DFT results

Crystal; Space group; Method; ΔHf [eV per atom]
tetragonal OsMnCaGe2; I-4m2; DFT-r2SCAN; -0.42
Ho3W2B10; P6/mmm; DFT-PBE; -0.52
rhombohedral Ru2Cs2O9; R-3m; DFT-r2SCAN; -0.95
orthorhombic CoMnB; Fmmm; DFT-r2SCAN; -0.22
monoclinic AcRb3Br6; P2_1/c; r²SCAN+rVV10; -2.12
rhombohedral Eu4N2HBr; R-3m; DFT-r2SCAN; -1.27
orthorhombic Co3KGeAs2; Fmmm; DFT-r2SCAN; -0.16
tetragonal Zn2PtEuGe; I4mm; DFT-r2SCAN; -0.68